Simulation summary

polar orthorhombic hafnium(IV) oxide (Pca2₁), substitutional F on the O site adjacent to substitutional La on the Hf site (FO–LaHf), charge -1, spin 1/2, on the O site with 3 Hf at a mean 2.10 Å, about C1 symmetry, nucleus: Hf with 7 O at 2.06 to 2.22 Å, 3.36 Å from the atom with the most spin / r2SCAN on HSE06 geometries (remark: hardly checked against measurements for such a metal; this charge is never the stable one; the electron may be partly the host's own; the orbital term is left out, and may be large; the isotropic part lacks core polarization) / ¹⁷⁷Hf isotropic hyperfine parameter a_iso 26.0 MHz / dipolar ¹⁷⁷Hf hyperfine coupling constant T (A∥ = a_iso + 2T) -0.87 MHz